DFT results

formula; space group; case; observed; functional; workfunction [eV]
SrGe; -; (001) film, about 10 Å thick, with Y for the outermost Sr; -; SCAN+rVV10; 3.28
CuIrZr; Cmcm, orthorhombic; (100) facet, slab thickness = 4.2 Å; -; r2SCAN; 4.65
Pd3Pt2Fe4; C2/m, monoclinic; (100) facet, slab thickness = 8.0 Å; -; HSE06; 4.23
In2PSb; P-3m1; (10-10) surface, 3.4 Å film; -; r2SCAN; 4.61
Fe2B; I4/mcm, tetragonal; (100) facet, slab thickness = 5.0 Å; Fe2B (I4/mcm): work function = 3.3 eV; PBEsol; 3.68
Ti2Sn; Cmcm; (001) surface, 11.1 Å film; -; BEEF-vdW; 4.30
SnIn8; I4/mmm, tetragonal; (001) facet, slab thickness = 10.0 Å; -; PBEsol; 3.94
SnAgMg; I4/mmm, tetragonal; (110) facet, slab thickness = 6.8 Å; -; LDA; 4.06
MoHfSi4; P4/mmm, tetragonal; (110) facet, slab thickness = 9.1 Å; -; LDA; 4.42
Al2GaAuLa; -; thin film exposing the (100) face, t_film ≈ 9 Å, surface ∥ parent {100}_tet, In replacing the outermost Al; -; BEEF-vdW; 4.18
GaGe2Sb; I-42d, tetragonal; (110) facet, slab thickness = 10.4 Å; -; PBEsol; 4.42
Sc5Pt4Ga; P4/mmm; (110) surface, 4.6 Å film; -; HSE06; 3.68